Simulation summary

Task: estimate the PET-OMAD-S+D3(BJ) (machine-learned potential) result for 1T-SnSSe (ε_biax = +0.5% in the (0001) plane).
Answer: volume 22.3 Å³/atom

Q: What does PBEsol give for delafossite AuAlO2 (#166)?
A: The effective mass of electrons is 0.56 m_e.

Q: What does PBE give for ordered Ge0.25Si0.75 (#156) (ε_biax = -1.5% in the (0001) plane)?
A: The hole effective mass m_h* harmonically averaged over directions is 0.205 m_e, the strain energy is 6.340 meV per atom and the average in-plane stress (tensile positive) is -3.247 GPa.

Task: estimate the LDA result for Mg4GeSiO8 (#156).
Answer: formation enthalpy -2.88 eV per atom

Task: estimate the PBEsol result for CuAl3 (#139).
Answer: ρ 4.054 g cm⁻³, average nearest-neighbor distance ⟨d_NN⟩ 2.755 angstrom, a-axis length 3.897 angstrom, unit-cell parameter c 7.795 angstrom and mean distance between the copper site and the 12 closest atoms 2.756 angstrom

Task: estimate the rigid-ion Morse (force field) result for ordered Sn0.5Ge0.5O2 (#65) ([100] axis strained uniaxially by +0.5%).
Answer: lowest zone-center optical phonon frequency (negative if imaginary) 169.8 cm⁻¹

Q: What does HSE06@PBE give for ordered In0.75Al0.25N (#12) ([001] axis strained uniaxially by -1%)?
A: The computed direct band gap is 2.378 eV.

Q: What does GFN1-xTB (tight binding) give for TiSSe (#186) (remark: doubtful: it relaxed to a cell whose proportions differ from the given one's by over 8%)?
A: The volume is 18.1 Å³/atom.